Calculated properties

zinc-blende AlP (F-43m), (110) surface, 9.7 Å film / PBEsol+D3(BJ) / EA 5.02 eV
magnesia, (001) face, 10.6 Å thick film / PBE+D3 / EA 1.57 eV [expt.: MgO (Fm-3m): electron affinity = 1 eV]